Formula, Space group, measured, Functional, Remark, Formation energy from the elements [eV atom⁻¹]
WSi₂, No. 62, "WSi2 (C11 tetragonal, I4/mmm): formation enthalpy = -22 kcal/mol, or -0.318 eV/atom", MS0, -, -0.12
In₄PAs₃, No. 38, -, optB88-vdW, -, -0.23
HgSc₄P₄Te, No. 160, -, MS0, -, -1.03
D022 VNi3, I4/mmm, -, DFT-LDA, doubtful: it includes the strain energy of another functional's geometry, -0.28
SnReS₂Se₂, No. 12, -, mBEEF, doubtful: it includes the strain energy of another functional's geometry, -0.12
NaLiInSbS₄, No. 10, -, PET-OMAD-S (machine-learned potential), -, -0.80
YInCO, R-3m, -, SCAN+rVV10, -, -1.38
FePt5, P4/mmm, -, WC, doubtful: it includes the strain energy of another functional's geometry, -0.09